Computed values

Within r2SCAN, Au3NO3Se (R3c) is found to have a second-order elastic constant C33 of 81.90 GPa, a second-order elastic constant C44 of 20.17 GPa, a VRH Poisson's ratio of 0.384, a longitudinal sound speed in the polycrystalline material of 2.867 km/s, a vt (polycrystal) of 1.245 km/s and a θD from elastic constants of 166.9 K.
GaSCl (R3m) (in the unit cell of AlSCl) was studied in r²SCAN+D3(BJ), where its second-order elastic constant C33 equals 37.35 GPa, its second-order elastic constant C44 equals 6.60 GPa and its VRH Poisson's ratio equals 0.276.